DFT results

triclinic C22H20Br2N4O6S2 in P-1 | r²SCAN+rVV10 shifted to the HSE06 gap | index of refraction at 589 nm along a principal axis tilted 46° from a 1.56 | refractive index at 589 nm for light polarized at 10° to b 1.91 | n(589 nm) at 29° from c 2.37
monoclinic ZrCu3Cs2F12 in P21/m | r²SCAN shifted to the HSE06 gap | index of refraction at 589 nm along a principal axis tilted 33° from a 1.48 | b-axis refractive index at 589 nm 1.54 | n(589 nm) at 38° from c 1.56
rhombohedral TaY2LiO6 in R3 | r²SCAN shifted to the HSE06 gap | refractive index at 589 nm (E ⊥ c) 1.98 | RI at 589 nm (along c) 1.93
CaNiH3BP2O10 in C2/c | r²SCAN+U shifted to the HSE06 gap | n(589 nm) at 47° from c 1.63 | b-axis refractive index at 589 nm 1.65 | index of refraction at 589 nm along a principal axis tilted 20° from a 1.67
CsScP2Se3S4 in C2 | r²SCAN+rVV10 shifted to the HSE06 gap | refractive index at 589 nm normal to the ab plane 2.29 | b-axis refractive index at 589 nm 2.48 | refractive index along the a axis at 589 nm 2.50
monoclinic V2Tm5O12 in C2/m | r²SCAN+U shifted to the HSE06 gap | b-axis refractive index at 589 nm 0.20 | RI at 589 nm (along c) 2.17 | refractive index n at 589 nm for polarisation normal to (100) 2.40
monoclinic TiFeBi2O6 in P21/c | r²SCAN+U shifted to the HSE06 gap | refractive index at 589 nm normal to the ab plane 2.69 | b-axis refractive index at 589 nm 2.72 | refractive index along the a axis at 589 nm 2.77
triclinic C14H12F3NO4 in P-1 | r²SCAN+rVV10 shifted to the HSE06 gap | index of refraction at 589 nm along a principal axis tilted 36° from a 1.48 | n(589 nm) at 22° from c 1.80 | refractive index at 589 nm for light polarized at 53° to b 2.17
rhombohedral lutetium oxychloride in R-3m | r²SCAN+rVV10 shifted to the HSE06 gap | refractive index at 589 nm (E ⊥ c) 1.93 | RI at 589 nm (along c) 1.90
monoclinic ErDy2SmN4 in P2/m | r²SCAN shifted to the HSE06 gap | n(589 nm) at 31° from c 2.87 | index of refraction at 589 nm along a principal axis tilted 11° from a 2.86 | b-axis refractive index at 589 nm 2.87
trigonal Fr3KTe2O6 in P-3m1 | r²SCAN+rVV10 shifted to the HSE06 gap | refractive index at 589 nm (E ⊥ c) 1.84 | RI at 589 nm (along c) 1.76
tetragonal RuMgSbO6 in P42nm | r²SCAN shifted to the HSE06 gap | refractive index at 589 nm (E ⊥ c) 2.60 | RI at 589 nm (along c) 2.67